formula & symmetry & system & functional & result \\
\hline
Nb4CN3 & No. 44 & +2.4% strain applied along the [010] axis & DFT-PBEsol & maximum distance from C to its first-shell neighbors 2.236 Å; mean lateral strain ε_lat -0.392 % \\
Ge3Si8C & Cm & -4.5% uniaxial strain along [100] & DFT-r2SCAN & maximum distance from C to its first-shell neighbors 2.128 Å; mean lateral strain ε_lat 1.127 % \\
TaNb4C5 & No. 12 & -1.5% strain applied along the [010] axis & DFT-PBEsol & maximum distance from C to its first-shell neighbors 2.245 Å; mean lateral strain ε_lat 0.392 % \\
GeSi4C4Sn & No. 44 & -2% isotropic strain within the (001) plane & DFT-PBE & maximum distance from C to its first-shell neighbors 1.955 Å; strain component in the direction normal to (001) 1.367 % \\
SrC2N2Se2 & C2/c & -3.6% uniaxial strain along [001] & DFT-PBEsol & maximum distance from C to its first-shell neighbors 1.188 Å; mean lateral strain ε_lat 0.801 % \\
SnSi2CGe2 & Imm2 & +1% biaxial strain in the (001) plane & DFT-PBEsol & maximum distance from C to its first-shell neighbors 2.271 Å; strain component in the direction normal to (001) -0.835 % \\
GeSi9C2 & No. 6 & +2% strain applied along the [100] axis & DFT-PBEsol & maximum distance from C to its first-shell neighbors 2.049 Å; mean lateral strain ε_lat -0.622 % \\
Si2GeC & No. 8 & +2% strain applied along the [010] axis & DFT-PBEsol & maximum distance from C to its first-shell neighbors 2.050 Å; mean lateral strain ε_lat -0.634 % \\
Ti4AlSiC2 & No. 6 & pressure: 20 GPa & DFT-PBEsol & maximum distance from C to its first-shell neighbors 2.046 Å; volume strain εV -9.855 % \\
TiTa2NbC4 & No. 12 & +1% strain applied along the [100] axis & DFT-r2SCAN & maximum distance from C to its first-shell neighbors 2.249 Å; mean lateral strain ε_lat -0.227 % \\
Sn2CSi5 & No. 35 & - & DFT-PBEsol & maximum distance from C to its first-shell neighbors 1.981 Å \\
GeSiCSn & No. 8 & -0.75% isotropic strain within the (001) plane & DFT-r2SCAN & maximum distance from C to its first-shell neighbors 1.854 Å; strain component in the direction normal to (001) 0.428 % \\
Ge7C & No. 12 & +1.5% isotropic strain within the (001) plane & DFT-PBEsol & maximum distance from C to its first-shell neighbors 2.112 Å; strain component in the direction normal to (001) -0.919 % \\
Zr2TaMoC4 & No. 12 & +3% isotropic strain within the (100) plane & DFT-r2SCAN & maximum distance from C to its first-shell neighbors 2.358 Å; strain component in the direction normal to (100) -1.836 % \\
SiCO4 & No. 4 & +1.6% isotropic strain within the (010) plane & DFT-r2SCAN & maximum distance from C to its first-shell neighbors 1.392 Å; strain component in the direction normal to (010) -0.289 % \\
Sn2Si3C5 & No. 8 & +2.4% strain applied along the [010] axis & DFT-PBE & maximum distance from C to its first-shell neighbors 2.202 Å; mean lateral strain ε_lat -0.434 % \\
W8SiCN6 & No. 42 & - & DFT-PBEsol & maximum distance from C to its first-shell neighbors 2.377 Å \\
Ge5C7 & Cm & -2.25% biaxial strain in the (010) plane & DFT-r2SCAN & maximum distance from C to its first-shell neighbors 2.209 Å; strain component in the direction normal to (010) 0.903 % \\
NbMoC2 & No. 25 & - & DFT-r2SCAN & maximum distance from C to its first-shell neighbors 2.272 Å \\
TaNb2CN2 & No. 71 & +1.5% strain applied along the [010] axis & DFT-PBEsol & maximum distance from C to its first-shell neighbors 2.232 Å; mean lateral strain ε_lat -0.225 % \\
Nb2CSi & No. 59 & pressure: 4 GPa & DFT-r2SCAN & maximum distance from C to its first-shell neighbors 2.388 Å; volume strain εV -2.037 % \\
Zr2CSi & No. 59 & pressure: 1.5 GPa & DFT-r2SCAN & maximum distance from C to its first-shell neighbors 2.578 Å; volume strain εV -0.983 % \\
Hf4CN3 & No. 12 & -1.5% isotropic strain within the (001) plane & DFT-PBE & maximum distance from C to its first-shell neighbors 2.260 Å; strain component in the direction normal to (001) 0.947 % \\
Nb4MnC2S4 & No. 10 & +1% strain applied along the [100] axis & DFT-PBEsol & maximum distance from C to its first-shell neighbors 2.232 Å; mean lateral strain ε_lat -0.218 % \\